Calculated properties

According to HSE06, substitutional Fe on the In site near the amorphous Al2O3/bixbyite In2O3(001) interface (3.7 Å into the bixbyite In2O3 from interface 1) (remark: one site in one model; shallow levels aren't counted) has a lowest-energy charge state when the Fermi level lies at the valence band edge of bixbyite In2O3 of 1 e and a q_stable (EF = E_CBM of bixbyite In2O3) of 0.00 e.